The initial uptake of RuO4 after the inhibitor pivalic acid (100 Pa; a layer with a one-molecule gap in each cell wherever it stays) on clean (100) face of TiN versus amorphous Si3N4 carrying 4.3 NH2 and 4.3 NH groups per square nanometer (precursor partial pressure 10 Pa) was studied in transition-state theory on rev-vdW-DF2//r2SCAN+rVV10 (no better than guessing on published processes) (remark: this method missed its lab check on sticking probabilities; first steps on ideal surfaces, not a film's selectivity; one patch of a glass that a learned potential made; the slab has a lower form; this approach missed its lab check on selectivity; uptake on Si3N4 is rough; uptake on TiN(100) is rough), where its decimal log of the ratio of uptake rates on TiN(100) and on Si3N4 at 150 °C equals 11.2, its decimal log of the ratio of uptake rates on TiN(100) and on Si3N4 at 250 °C equals 9.8 and its decimal log of the ratio of uptake rates on TiN(100) and on Si3N4 at 350 °C equals 9.2.